Compound	Space group	Case	Functional	Remark	Result
C2H2* → CHC* + H* on Al/Sc-terminated Al3Sc(111)	-	-	RPBE//rev-vdW-DF2	-	activation barrier from the adsorbed reactant 1.52 eV; energy of the transition state relative to the gas-phase reactant -0.19 eV
hydrolysis of the Si–N bond in the silicon nitride cluster model SiF3-NHSiH3 by water in aqueous solution	-	3 further explicit waters, in pure water, associative path	ωB97M-V/SMD//B3LYP-D4	this method missed its lab check; ωB97M-V's Si-N barriers are far below those from measured etch rates	gas-phase electronic part of the Gibbs energy barrier at 25 °C -24.6 kJ/mol; continuum solvation part of the Gibbs energy barrier at 25 °C 0.1 kJ/mol; zero-point part of the Gibbs energy barrier at 25 °C 7.1 kJ/mol; thermal enthalpy part of the Gibbs energy barrier at 25 °C 1.0 kJ/mol; entropic (-TΔS) part of the Gibbs energy barrier at 25 °C 41.7 kJ/mol
cubic Y2O3	-	V_{O}-Si_{Y} complex, in its lowest form at each charge	hybrid DFT (HSE06)	not checked against measurements	relaxation volume (charge +1, Fermi level at the valence band top) -8.9 Å³; relaxation volume (charge +1, Fermi level at the conduction band bottom) -4.2 Å³; slope of the formation energy with tensile biaxial strain in the (001) plane (charge +1, Fermi level at the valence band top, minimum over orientations) 39 meV/%; slope of the formation energy with tensile biaxial strain in the (001) plane (charge +1, Fermi level at the valence band top, maximum over orientations) 107 meV/%; slope of the formation energy with tensile strain under uniaxial stress along [110] (charge +1, Fermi level at the valence band top, minimum over orientations) 3 meV/%; slope of the formation energy with tensile strain under uniaxial stress along [110] (charge +1, Fermi level at the valence band top, maximum over orientations) 62 meV/%
In-Zn-O in the amorphous phase (In:Zn at. ratio 1:5)	-	12 In atoms, defect-free, quenched sample 2	LAK on r²SCAN geometries	such values missed their lab check, which had only other elements; a learned potential made the glass	mean size of the quadrupole coupling C_Q of ¹¹⁵In (over all) 142 MHz; mean size of the quadrupole coupling C_Q of ¹¹⁵In (over the 8 bonded to 5 O) 149 MHz; mean size of the quadrupole coupling C_Q of ¹¹⁵In (over the 4 bonded to 6 O) 126 MHz
F-covered AlN(10-10) at a coverage of 6.5 F atoms/nm², starting from the clean surface	-	reaction HF(g) → F(surface) + 1/2 H2(g), 0.93 nm² cell	r²SCAN+rVV10	not checked against measurements; a rebuilt layer, which a real surface needn't reach	mean reaction energy (from zero up to this coverage) -1.60 eV
atomic H on O-precovered Mo(110) (11.4 O/nm²)	-	1.75 nm² cell	optB88-vdW//rev-vdW-DF2	the same calculation in rev-vdW-DF2 missed its lab check on clean surfaces; the layer has a lower arrangement that the search missed	formation energy (against H2(g)) -0.40 eV
siloxane-bridged (0001) surface of α-quartz SiO2, initially bare, after substitution of 2 Cl for each of 1.4 O atoms per nm²	-	1.44 nm² cell	HSE06//r²SCAN+rVV10	a rebuilt layer, which a real surface needn't reach	highest occupied level of the slab's upper half (relative to vacuum) -9.21 eV; lowest unoccupied level of the slab's upper half (relative to vacuum) -1.50 eV
C2H6/Ge(100)-(2×1)-Cl (one Cl bonded to each dimer atom)	-	coverage 0.78 per nm², intact	r²SCAN+rVV10	-	shortest nonbonded distance from adsorbate C to surface Cl 3.51 Å; largest change in C-H bond length on adsorption 0.001 Å; largest change in C-C bond length on adsorption 0.000 Å
W	Im-3m	free-standing 1.27 nm diameter [100] nanowire, 25 atoms per repeat, 300 K, current along the wire	RPBE on rescaled r²SCAN geometries	not checked against measurements	ballistic conductance (Fermi level shifted by -0.2 eV) 19.1 G₀; ballistic conductance (Fermi level shifted by -0.1 eV) 21.2 G₀; ballistic conductance (Fermi level shifted by +0.1 eV) 15.0 G₀; ballistic conductance (Fermi level shifted by +0.2 eV) 16.9 G₀
gas-phase reaction AlH2(NEt2) → AlH3 + EtN=CHMe	-	-	PBE0-D3(BJ)	-	magnitude of the transition state's imaginary frequency 624 cm-1; C-H distance in the transition state (breaking bond) 1.754 Å; Al-N distance in the transition state (breaking bond) 1.961 Å; Al-H distance in the transition state (forming bond) 1.706 Å
gas-phase DEA reaction e⁻ + LaCl → La + Cl⁻	-	-	CCSD(T)//ωB97X-D3(BJ)	not checked against measurements; includes a large, rough spin-orbit shift; a ground state's spin is unsure; spin-contaminated; an atom's spin-orbit lowering may be too small	thermochemical threshold energy at 0 K 1.47 eV
CF4 adsorbed at the bare (100) face of cubic TaN, distorted	-	coverage 0.65 per nm², intact	r²SCAN+rVV10	the program warned about an electronic state; the thin slab distorts; the surface is metastable, as it has a lower form; at best metastable, as a reacted form is lower in r2SCAN+rVV10	net Bader charge on the adsorbate -0.05 e; work function change on adsorption -0.20 eV
gas-phase dissociative electron attachment e⁻ + MoO2Cl(OtBu) → MoOCl(OtBu)⁻ + O	-	-	PBE0-D3(BJ)//ωB97X-D3(BJ)	not checked against measurements	thermochemical threshold energy at 0 K 4.77 eV
clean amorphous HfO2	-	aniline adsorbed, 1.19 nm² cell	transition-state theory on rev-vdW-DF2//r²SCAN+rVV10	this method missed its lab check on desorption; one patch of a glass that a learned potential made	Arrhenius activation energy of molecular desorption (250 °C) 1.72 eV; log10 of the rate constant of molecular desorption in s⁻¹ (150 °C) -2.4; log10 of the rate constant of molecular desorption in s⁻¹ (250 °C) 1.6; log10 of the rate constant of molecular desorption in s⁻¹ (350 °C) 4.2; log10 of the rate constant of molecular desorption in s⁻¹ (450 °C) 6.1
bare Si(100), with buckled dimers (p(2×2))	-	BCl3 adsorbed, 1.18 nm² cell	transition-state theory on HSE06-D3(BJ)//r²SCAN+rVV10	not checked against measurements	Arrhenius activation energy of molecular desorption (250 °C) 1.07 eV; log10 of the rate constant of molecular desorption in s⁻¹ (150 °C) 3.7; log10 of the rate constant of molecular desorption in s⁻¹ (250 °C) 6.1; log10 of the rate constant of molecular desorption in s⁻¹ (350 °C) 7.7; log10 of the rate constant of molecular desorption in s⁻¹ (450 °C) 8.9
bare a-InGaZnO4 surface	-	C atom (bonded to 3 H and C; 0.2 Å above the adsorbate-free surface's top heavy atom; one of 2 alike) of intact adsorbed InEt3, coverage 0.86 per nm²	r²SCAN ΔSCF on r²SCAN+rVV10 geometries	its lab check passed, but had no case like this; one small patch, and a learned potential made the glass; at best metastable, as a reacted form is lower	core-level C 1s binding energy (from the vacuum level of the adsorbate-free surface, calibrated to one measured line) 290.15 eV
4L WS2 (AbA/CaC/AbA/BaB)	-	sites lettered from the bottom, anions in capitals	rev-vdW-DF2	not checked against measurements	valence band maximum relative to the vacuum above -5.407 eV; conduction band minimum relative to the vacuum above -4.284 eV
gas-phase ion-pair formation e⁻ + Zn(iPr)2 → Zn(iPr)⁻ + iPr⁺ + e⁻	-	-	r²SCAN-D4//ωB97X-D3(BJ)	not checked against measurements	thermochemical threshold energy at 0 K 8.97 eV
unsupported 6-cation-layer (010) slab cleaved from ferroelectric o-ZrO2 (Pca21)	-	polar axis c, with 1 × (3 O replaced by 2 N) on each face per 27 Å² cell	r²SCAN+rVV10	not checked against measurements; the k-mesh can miss a band edge	ionisation energy (mean of both faces) 5.33 eV; electron affinity (mean of both faces) 2.63 eV; calculated band gap (counting any surface states) 2.7 eV
Σ75 (7-51)[11-2] symmetric tilt grain boundary in fcc Au	-	-	DFT (r2SCAN)	may include another fault beside the boundary; a lower structure may exist; may depend on the cell's size; the boundary is a wide layer	shortest Au-Au distance 2.76 Å
dissociative electron ionisation of an isolated MoF2Cl molecule into MoF2⁺, atomic chlorine and 2 outgoing electrons	-	-	PBE0-D3(BJ)//ωB97X-D3(BJ)	not checked against measurements	thermochemical threshold energy at 0 K 12.93 eV
polar orthorhombic (Pca21) Hf0.5Zr0.5O2 with Gd on 6.25% of the cation sites and compensating vacancies on 1.56% of the O sites	-	(111) film at +1% biaxial strain, one quasi-random Hf15Zr15Gd2O63 cell, uniform polarization reversal with the polar and spacer layers swapping roles	r²SCAN+rVV10	4f levels left out	volume per cation site (at the transition state) 34.12 Å³; calculated band gap (at the transition state) 4.1 eV
free-standing (100) film of 6 cation layers cut from body-centred tetragonal (P42/mnm) GaN	-	indexed on a 5.5 × 5.5 × 3.2 Å cell, bare	r²SCAN on r²SCAN+rVV10 geometries	not checked against measurements	surface energy (mean of both faces) 1.3 J/m²; energy relative to the bulk wurtzite (P63mc) phase 347.7 meV per cation; energy of the crystal that it was cut from relative to the bulk wurtzite (P63mc) phase 112.8 meV per cation; magnitude of the difference between its faces' vacuum levels 0.00 eV
displacement of H2O from neutral [AsCl3(H2O)] by Cl⁻ in water to give the [AsCl4]⁻ anion	-	-	ωB97M-V/SMD//B3LYP-D4 with 12 explicit outer waters	this method missed its lab check; the method's mean absolute error on like measurements is 1.8 log units; a species often fell apart among outer waters	log10 of the binding constant at 25 °C -1.1; standard Gibbs energy of reaction at 25 °C 6.4 kJ/mol
amorphous Si3N4 with 4.3 NH2 and 4.3 NH per nm²	-	reaction N-H* + Ti(NMe2)4 → N-Ti(NMe2)3* + HNMe2 (Ti(NMe2)4 = tetrakis(dimethylamido)titanium) at a full inhibitor layer of acetic acid (bound by AcOH + NH2* → C2H3O2* + NH3; 4.3 per nm²), 1.16 nm² cell, gas at 10 Pa	transition-state theory on rev-vdW-DF2//r²SCAN+rVV10	not checked against measurements; its edge-sharing tetrahedra may be unusually reactive; one patch of a glass that a learned potential made; the slab has a lower form; with estimated vibrations	Arrhenius activation energy of the reaction from the adsorbed state (250 °C) 1.48 eV; log10 of the rate constant of the reaction from the adsorbed state in s⁻¹ (250 °C) -4.1; log10 of the reaction probability per collision (250 °C) -18.0
gaseous SnEt⁺	-	singlet, cation of: ethyltin	ωB97X-D3(BJ)	-	Hirshfeld charge on the Sn atom 0.94 e; Hirshfeld charge on the ethyl ligand 0.05 e
In-Ga-O in the amorphous phase (In:Ga at. ratio 3:1)	-	In atom (bonded to 5 O; 2.65 Å from the defect) at interstitial H (charge -1; as a hydroxyl; nearest metals In at 2.6 Å, In at 2.6 Å, In at 3.2 Å, Ga at 3.2 Å and In at 3.3 Å)	HSE06 on r²SCAN geometries	such values missed their lab check, which had only other elements; a learned potential made the glass; it may ionize in a larger cell; metals trap two of the electrons, and in HSE06 such forms are almost never as stable as charge +1	quadrupole coupling C_Q of ¹¹⁵In 181 MHz
Mg-Ti co-doped h-BN-like GaN (4.17% Mg, 4.17% Ti of cation sites), constrained to be planar	-	stress-free, one quasi-random Ga44Mg2Ti2N48 cell	HSE06 on r²SCAN+rVV10 geometries	this method missed its lab check	calculated band gap (counting any defect levels) 2.8 eV
wurtzite Al0.75Sc0.25N with 8.33% Y on the cation sublattice	-	stress-free, one quasi-random Al32Sc12Y4N48 cell	r²SCAN+rVV10	-	density 3.579 g/cm³; effective polar phonon frequency (perpendicular to c) 593 cm-1; effective polar phonon frequency (along c) 476 cm-1
aqueous cleavage of the Si-Si bond of SiH2-SiH2 in the ring SiH2(SiH2)4 (a cluster model of amorphous silicon) by F⁻	-	3 further explicit waters, etchant at 1 mol/L, associative path	ωB97M-V/C-PCM//B3LYP-D4	this method missed its lab check; no saddle was found, so a constrained structure stands in for it; in ωB97M-V/SMD it lies below a neighboring minimum, so is no barrier from that side	Gibbs energy of the second transition state relative to the separated reactants (Si-Si breaks, 25 °C) 64.8 kJ/mol; Gibbs energy of the third transition state relative to the separated reactants (Si-O forms, 25 °C) 64.0 kJ/mol
AlN (wurtzite), Mg content 16.7% and Ta content 8.33% of cation sites	-	(0001) film at -1% biaxial strain, one quasi-random Al36Mg8Ta4N48 cell, single domain	DFT-LDA	the same calculation in r2SCAN+rVV10 missed its lab check	piezoelectric constant d33,f of a clamped film (along its normal) 5.79 pm/V
gas-phase dissociative attachment (e + (CF3CO)2O → CF3CO + CF3CO2⁻)	-	parent molecule: trifluoroacetic anhydride	PBE0-D3(BJ)//ωB97X-D3(BJ)	not checked against measurements	thermochemical threshold energy at 0 K -0.51 eV